According to LDA, the Si(Al) defect in Cu2ZnAlSe4 (I-42m) (site fraction 1/4) has a density of states within about 0.4 eV of the Fermi level of 0.441 states/eV per atom.
At the vdW-DF-cx level, the neutral Vac(C) defect (site 3 of 3) in monoclinic V6C5 (C2/m) (33 atoms per supercell) shows a density of states within about 0.4 eV of the Fermi level of 0.550 states/eV per atom.
At the HSEsol level, Pt7PdGe2Si6 (Pm) shows a density of states within about 0.4 eV of the Fermi level of 0.210 states/eV per atom.
According to r2SCAN+rVV10, the Zn(Mn) defect in MnAl (Pm-3m) (site fraction 1/16) has a density of states within about 0.4 eV of the Fermi level of 0.494 states/eV per atom, a spin polarisation near the Fermi level of -38.92 %, a net spin moment of the cell of 47.6 μB and a largest spin moment on one atom of 3.390 μB.
At the BLYP level, a neutral N interstitial in Pt4Cu3Sn (I4/mmm) (32-atom cell) shows a density of states within about 0.4 eV of the Fermi level of 0.389 states/eV per atom.
At the GGA-PBEsol level, the neutral V(Ru) defect (next to 2 Rh and 10 Ru) in Ru5Rh (R32) (24 atoms per supercell) shows a density of states within about 0.4 eV of the Fermi level of 0.950 states/eV per atom.
According to HSE06, Nb4N5 (I4/m) has a density of states within about 0.4 eV of the Fermi level of 0.161 states/eV per atom.
At the GGA-PBEsol level, Ca4Ti4O11 (Pm) shows a density of states within about 0.4 eV of the Fermi level of 0.312 states/eV per atom, a spin polarisation near the Fermi level of -1.57 % and a largest spin moment on one atom of 0.040 μB.
According to LDA, Y substituting for Sc in ScGeSe (P4/nmm) (25% Y) has a density of states within about 0.4 eV of the Fermi level of 0.408 states/eV per atom.
According to optPBE-vdW, orthorhombic CoSe2 (Pnnm) has a density of states within about 0.4 eV of the Fermi level of 0.741 states/eV per atom.
At the HSE06 level, the neutral V(Ti) defect (site 1 of 2) in Ti3NbRu4 (P4/mmm) (32 atoms per supercell) (remark: doubtful) shows a density of states within about 0.4 eV of the Fermi level of 0.231 states/eV per atom.
According to HSE06, the neutral Zr(Au) defect in ZrAuInSn (Pmmm) (32 atoms per supercell) has a density of states within about 0.4 eV of the Fermi level of 0.383 states/eV per atom.